Calculated properties

Q: What does r2SCAN+D3(BJ)-ATM+SOC give for Ta$_2$NbSi (tantalum niobium silicide) (Ama2) (remark: doubtful: the cell and its end members may not have kept one structure)?
A: The Nb$_3$Si–Ta$_3$Si mixing energy (Pm$\bar{3}$n endmembers as reference) is 2.932 meV atom⁻¹.